Computed values

PBEsol+DMFT at 600 K, paramagnetic predicts that Sr3ZnCoO6 [R-3c, #167] (double counting: following, kelvin: 600) has a gap of the paramagnet by DMFT of 0.5 eV, a paramagnet's largest lasting local moment along one axis by DMFT of 1.00 μB and a largest instantaneous local moment along one axis by DMFT of 1.55 μB.